[DFT (r2SCAN)] monoclinic Pb₃SnTe₄ (space group C2/m), -1% equibiaxial strain in (001): calculated electronic band gap = 0.59 eV
[PET-MAD-S 1.6 (machine-learned potential)] 1T-niobium ditelluride (space group P3̄m1) (remark: doubtful: it includes the strain energy of another functional's geometry): heat of formation = -0.52 eV/atom